Calculated properties

crystal	symmetry	system	method	formation energy [eV]
NaZnSeH	R3̄m	neutral V(Se), 32-atom cell, μi = μi(pure element)	r2SCAN+D3(BJ)-ATM	4.0